{"formula": "γ-Si3N4", "sg": "Fd-3m", "case": "at 4 GPa", "xc": "PBE+D3", "H − H(I-43d) [meV atom⁻¹]": -46.29}